We ran HSE06 on the (110) surface of MnNiSn (F-43m) (10.2 Å film) and found that its density of states N(E) averaged over approximately EF ± 0.2 eV is 0.404 states/eV per atom and its largest on-site spin moment is 4.350 μ_B.

We ran HSE06 on a neutral Si monovacancy in Ca₂PtSi (R3m, no. 160) (relative to the pure elements, supercell of 28 atoms) (remark: doubtful: it includes the strain energy of another functional's geometry) and found that its ΔEf is 1.80 eV.

We ran HSE06 on Ga₄NAs₂Sb (I4̄2m, no. 121) and found that its computed Eg is 1.03 eV.

When Pt substituting for Au (5-fold site) in YAu2Al4Si (P4/nmm) (1 in 8) is calculated with r2SCAN, the lattice constant a is 5.933 Å, the c is 8.344 Å, the average distance from the dopant site to its 5 nearest neighbors is 2.464 Å and the ΔV_atom/V_atom is -0.345 %.

We ran r2SCAN on Pt-site Ag (next to 4 Mg and 8 Pt) in MgPt₃ (Cmmm, no. 65) (Ag doping level: 8.33%) and found that its lattice constant a is 5.651 Å, its lattice constant b is 7.634 Å, its c is 2.856 Å, its average distance from the dopant site to its 12 nearest neighbors is 2.811 Å and its ΔV_atom/V_atom is 1.004 %.

When Be₂SiCN₄ (I4̄, no. 82) is calculated with SG4, the harmonic mean of the directional hole effective masses is 0.663 m0 and the enthalpy of mixing ΔH_mix from the I4̄2d end members BeCN₂ and BeSiN₂ is 71.99 meV per atom.

When a neutral O interstitial in Ba2WAlO6 (I4/mmm) (30-atom cell, from the pure elements) is calculated with HSE06 (remark: doubtful: it includes the strain energy of another functional's geometry), the ΔEf is 3.75 eV.

We ran SG4 on Cd-site Sn (site 4 of 4) in ordered Cd₀.₅Zn₀.₅O (Cm, no. 8) (1 of 8 replaced) and found that its ΔE_sub is -0.55 eV.

We ran HSE06 on Se-site S (next to 2 Cd and 2 Zn) in Cd₂Zn₃Se₂Te₃ (Cm, no. 8) (1 of 6 replaced) and found that its computed largest Eg near the Fermi energy is 1.783 eV and its computed gap between the highest occupied and lowest unoccupied levels is 1.783 eV.

We ran HSE06 on the (010) surface of Pb₃CdSeTe₃ (Amm2, no. 38) (13.2 Å thick film) and found that its valence band maximum below the vacuum level is 4.92 eV.

We ran LDA on the (100) surface of Ga₃NAsSb (Imm2, no. 44) (11.2 Å thick film) and found that its density of states N(E) averaged over approximately EF ± 0.2 eV is 0.118 states/eV per atom.

When lanthanum aluminate (P2₁/m, no. 11) is calculated with HSE06+BSE, the refractive index at λ = 589 nm from the Bethe–Salpeter equation is 1.905. Experimentally, LaAlO3 (phase not stated) has a refractive index of 4.98 (at 299792 nm, at 1 THz).

When MgIn5O8 (F-43m) is calculated with r2SCAN+D3(BJ), the density of states N(E) averaged over approximately EF ± 0.4 eV is 0.077 states/eV per atom.

When Nb-site Hf (site 2 of 2) in triclinic bismuth niobate (1 of 4 replaced) is calculated with optPBE-vdW (remark: doubtful: the moment doesn't fit the electron count, so bands are partly filled on this k-mesh), the total magnetization of the cell is 0.833 μ_B and the largest on-site spin moment is 0.126 μ_B.

When MnCoNi₂ (I4/mmm, no. 139) is calculated with PBEsol, the ΔHf is 0.00 eV per atom.

We ran r2SCAN on the (112̄0) surface of lithium sulfide (P6₃/mmc, no. 194) (7.8 Å thick film) and found that its γ_surf is 0.52 J/m2.

We ran r2SCAN on Fe₃Pt₄Ni₅ (P4̄m2, no. 115) and found that its density of states N(E) averaged over approximately EF ± 0.4 eV is 0.642 states/eV per atom, its spin polarization P close to the Fermi level is -58.30 % and its largest on-site spin moment is 3.421 μ_B.

When the (100) surface of Sr₄Sn₂Bi₅ (P2/m, no. 10) (16.0 Å thick film) is calculated with r2SCAN, the average nearest-neighbor distance is 3.171 Å, the slab thickness d between the centres of the outermost atoms is 15.12 Å and the shortest interatomic distance is 2.894 Å.

When the (101̄0) surface of W₂Fe₃P (P6₃/mmc, no. 194) (12.3 Å thick film) is calculated with HSE06, the computed Eg is 0.00 eV.

We ran r2SCAN on the (10-10) surface of MoPd5 (P-62m) (4.1 Å film) and found that its work function φ is 4.90 eV.

When Se substituting for Br in WCl3Br (C2/m) (1 in 6) is calculated with rVV10 (remark: doubtful), the total magnetization of the cell is 0.166 μ_B and the largest on-site spin moment is 0.021 μ_B.

When Zr2RuPd (P4/mmm) is calculated with v2-sregTM, the density of states N(E) averaged over approximately EF ± 0.4 eV is 0.853 states/eV per atom.

We ran LDA on a 2D form of hafnium disulfide (R3̄m, no. 166) (3-layer stack) and found that its me* is 0.37 m0.

We ran PBEsol on Ag₂Zn₄AlGaO₈ (Amm2, no. 38) (remark: doubtful: it relaxed to a cell whose proportions differ from the given one's by over 8%) and found that its ΔHf is -1.47 eV per atom.